- lanthanum iridium boride LaIr3B2 in P6/mmm: r²SCAN worst-axis ρ0λ 23.4 ×10⁻¹⁶ Ω m²
- intermetallic Rh2Zn13 in P-1: r²SCAN worst-axis ρ0λ 19.6 ×10⁻¹⁶ Ω m²
- cerium chromium boride CeCr2B6 in Immm: r²SCAN worst-axis ρ0λ 23.2 ×10⁻¹⁶ Ω m²
- intermetallic Ru2RhPt in Pmma: r²SCAN worst-axis ρ0λ 6.83 ×10⁻¹⁶ Ω m²
- intermetallic LaPdAuSn2 in I-4m2: r²SCAN worst-axis ρ0λ 17.7 ×10⁻¹⁶ Ω m²
- intermetallic Mg2AgAu2 in C2/m: r²SCAN worst-axis ρ0λ 12.4 ×10⁻¹⁶ Ω m²
- Fe2ZrScGe2C in Cm: r²SCAN worst-axis ρ0λ 33.4 ×10⁻¹⁶ Ω m²
- intermetallic ZrPd2Zn in Pmmn: r²SCAN worst-axis ρ0λ 16.7 ×10⁻¹⁶ Ω m²
- intermetallic Hf2Mn2Al in P4/mbm: r²SCAN worst-axis ρ0λ 20.1 ×10⁻¹⁶ Ω m², transport spin polarisation 44 %
- intermetallic YMg2Rh3 in P-3m1: r²SCAN worst-axis ρ0λ 14.0 ×10⁻¹⁶ Ω m²
- Ti2AuN in P63/mmc: r²SCAN worst-axis ρ0λ 33.0 ×10⁻¹⁶ Ω m²
- As3Se4 in C2/m: r²SCAN+rVV10 worst-axis ρ0λ 74.3 ×10⁻¹⁶ Ω m²